{"formula": "amorphous InGaZnO4 (cooled at 270 K/ps)", "case": "Ga atom (bonded to 4 O; 3.29 Å from the defect) at an O vacancy holding one H (charge +1; as H on metal; the missing O was bonded to 2 In and 1 Zn; nearest metals Zn at 1.9 Å, In at 2.1 Å, In at 2.3 Å, Ga at 3.2 Å and Ga at 3.3 Å)", "xc": "LAK on r2SCAN geometries", "remark": "such values missed their lab check; a learned potential made the glass", "⁷¹Ga QCC (C_Q) [MHz]": 17.9}